{"compound": "bare cubic TaN(100), distorted", "system": "(2,4-dimethylpentadienyl)(ethylcyclopentadienyl)ruthenium adsorbed, 1.54 nm² cell", "method": "r2SCAN+rVV10", "remark": "crowded by its periodic images; its electronic state is in doubt; the adsorbed molecule has a nearly broken bond; the ideal slab's distortion is peculiar to this cell", "nearest-neighbour distance from the molecule's C to surface Ta [angstrom]": 2.22, "nearest-neighbour distance from the molecule's Ru to surface N [angstrom]": 2.18, "maximum fractional increase in the molecule's Ru-C bond length upon adsorption [%]": 146, "net Bader charge of the adsorbed molecule [e]": -1.71}